- LN-type zinc metastannate, Ge replacing Sn, 1 in 8: PBEsol theoretical widest gap near the Fermi level 1.204 eV, theoretical gap between filled and empty levels 1.204 eV; vs expt.: undoped ZnSnO3 (R3c): band gap 3.4 eV
- Hf$_{2}$Ni$_{2}$Sn(100) slab in P4$_{2}$/mnm, 14.0 Å film: PBEsol surface energy 2.1 J/m2
- Mn3Fe4 in I4mm, (100) surface, 3.7 Å film: r2SCAN density of states within about 0.2 eV of the Fermi level 0.713 states/eV per atom, spin polarisation near the Fermi level -38.52 %, largest spin moment on one atom 3.771 μB
- Pb$_{8}$Se$_{5}$Te$_{3}$ in R$\bar{3}$m, Li replacing Pb (site 2 of 4), 4.17% Li: r2SCAN lattice constant a 4.423 Å, lattice constant c 87.62 Å, mean distance from the doped site to its 6 nearest neighbours 3.080 Å, change in volume per atom -1.346 %
- GaAl2B2As5 in R3m: PBEsol lowest optical phonon at the zone centre (negative if imaginary) 49.80 cm⁻¹
- LiBC$_{2}$O$_{4}$F$_{2}$ in Cmcm, Cl replacing O (site 1 of 2), 1 in 16: HSE06 theoretical widest gap near the Fermi level 3.063 eV, theoretical gap between filled and empty levels 2.306 eV, net spin moment of the cell 1 μB, largest spin moment on one atom 0.195 μB
- Hf$_{2}$Co$_{2}$Au(100) slab in P4/mbm, 3.5 Å film: HSE06 work function 4.2 eV
- BaZn$_{3}$Ga in I4mm, neutral native Zn interstitial, 25-atom cell: SOGGA density of states within about 0.4 eV of the Fermi level 0.440 states/eV per atom
- HfSnSSe$_{3}$, neutral Se vacancy (site 3 of 3) in a sheet, 24-atom cell, from the pure elements: r2SCAN defect formation energy 1.2 eV
- NbRh$_{3}$ in Pm$\bar{3}$m: TM density of states within about 0.4 eV of the Fermi level 0.602 states/eV per atom
- GaAl$_{5}$P$_{4}$As$_{2}$ in P3m1: PBEsol shear modulus (Hill average) 44.50 GPa, Young's modulus (Hill average) 113.0 GPa, elastic constant C11 149.9 GPa, elastic constant C12 52.53 GPa
- Y4SnTe4 in C2/m, (010) surface, 4.3 Å film: r2SCAN+SOC electron affinity 4.0 eV
- Pb3CdS4 in Imm2, (100) surface, 10.1 Å film: HSE06 theoretical band gap 1.4 eV
- CaF2-type platinum dialuminide, Mg replacing Al, 1 in 16: r2SCAN lattice constant a 5.922 Å, mean distance from the doped site to its 4 nearest neighbours 2.632 Å, change in volume per atom 0.911 %
- PtAgCu$_{2}$ in P4/mmm, Li replacing Ag, 1 in 8: PBEsol substitution energy -0.4 eV
- Pb$_{3}$Sn$_{2}$S$_{4}$Se in C2, Cu replacing Pb (site 3 of 3), 1 in 15: N12 (remark: doubtful: it includes the strain energy of another functional's geometry) substitution energy 0.9 eV
- Pt12AgZn3 in P4/mmm, neutral Zn vacancy (site 2 of 2), 32-atom cell: r2SCAN density of states within about 0.4 eV of the Fermi level 0.750 states/eV per atom
- GaGe$_{2}$Bi(110) slab in I$\bar{4}$2d, 6.4 Å film: PET-OMat-S (machine-learned potential) surface energy 0.5 J/m2
- SrLa2Rh9 in R-3m, neutral Rh vacancy (site 1 of 3), 36-atom cell, from the pure elements: HSE06 (remark: doubtful: it includes the strain energy of another functional's geometry) defect formation energy 1.8 eV
- lanthanum fluorosulfide in P$\bar{6}$m2, Cl replacing F, 1 in 18: MS1 (remark: doubtful: it includes the strain energy of another functional's geometry) substitution energy 3.9 eV
- TaNbWMo in P4mm: PBEsol volume 16 Å³/atom
- MoPtPdNi(110) slab in P4mm, 5.7 Å film: PBEsol density of states within about 0.2 eV of the Fermi level 1.033 states/eV per atom
- NbVAl6 in P4/mmm: HSE06 density of states within about 0.4 eV of the Fermi level 0.135 states/eV per atom
- Ga5AlP4As2 in Cm: PET-OMat-S (machine-learned potential) energy of formation -0.4 eV/atom